First-principles data

compound; space group; case; method; remark; result
Ag1 Ca4 Pt3; R-3m; -; GGA-PBEsol; -; density of states within about 0.4 eV of the Fermi level 0.323 states/eV per atom
Mn1 Zn4 Zr1; F-43m; -; LDA; -; "density of states within about 0.4 eV of the Fermi level 0.415 states/eV per atom; spin polarisation near the Fermi level -78.46 %; shear modulus (Hill average) 80.24 GPa; Young's modulus (Hill average) 203.3 GPa; elastic constant C11 253.7 GPa; elastic constant C12 91.50 GPa"
H2 Rb2 Te1; C2/c; (010)-oriented surface, d_slab = 8.9 Å; GGA-PBEsol; -; surface energy 0.20 J/m2
ReCr2O6; P42/mnm; (101) surface, 8.0 Å film; vdW-DF-C09; -; largest spin moment on one atom 2.819 μB
ordered In0.5Al0.5N; Pna21; (010)-oriented surface, d_slab = 13.3 Å; AM05; -; ionization energy 5.36 eV
PrCu2Si2; I4/mmm; (100) surface, 4.0 Å film; MACE-MPA-0 (machine-learned potential); -; surface energy 1.34 J/m2
Bi1 Ca1 Cu1; P4/nmm; (100)-oriented surface, d_slab = 11.3 Å; SevenNet-l3i5 (machine-learned potential); -; surface energy 0.48 J/m2
Cu4 Ni4 Pd1; I4/mmm; -; r²SCAN; -; "lattice constant a 7.585 Å; lattice constant c 3.582 Å; density 9.594 g/cm³; mean distance to the nearest neighbour 2.431 Å; shortest distance between two atoms 2.369 Å"
Hg1 Mg2 Se5 Zn2; I-4m2; (100)-oriented surface, d_slab = 8.3 Å; SOGGA; doubtful: it includes the strain energy of another functional's geometry; surface energy 0.39 J/m2
NaIBr3; P-1; (001) surface, 16.1 Å film; GGA-PBEsol; -; ionization energy 6.53 eV
In1 Nb1 O4; Pnc2; neutral In on the Nb site, calculated in a cell of 24 atoms; r²SCAN; -; "net spin moment of the cell 2 μB; largest spin moment on one atom 0.673 μB"
As1 S2 Sb2; C2/m; W dopant on an As site, 1/6 substitution; HLE17; doubtful: a missing or small moment may come from starting with too little spin, or none; computed gap between filled and empty levels 0.000 eV
tetragonal SiS2; -; Cu dopant on a Si site, 1/8 substitution; r²SCAN; -; substitution energy 4.16 eV
P4 Sr1; P21/c; neutral P-site vacancy (3-fold site), calculated in a cell of 30 atoms; DSH; -; "computed widest gap near the Fermi level 1.225 eV; computed gap between filled and empty levels 1.225 eV; net spin moment of the cell 1 μB; largest spin moment on one atom 0.235 μB"
Ti2Si3Nb2C7; Cm; W substituting for Nb (site 2 of 2), 1 in 6; HSE; -; density of states within about 0.4 eV of the Fermi level 0.230 states/eV per atom
Ge2 Pt1 Se2 Te2; C2/m; -; rVV10; -; lowest optical phonon at the zone centre (negative if imaginary) 43.52 cm⁻¹